First-principles data

Q: What does DFT-r2SCAN give for migration of the B interstitial in cobalt monosilicide (space group P213) (highest-energy transition state of 3D migration, B with 3 Co and 1 Si neighbors, host Si off-site)?
A: The lower B vibrational frequency ħω normal to the jump path in a rigid host lattice is 57 meV and the energy ħω of the higher of the two B modes transverse to the diffusion path (frozen lattice) is 126 meV.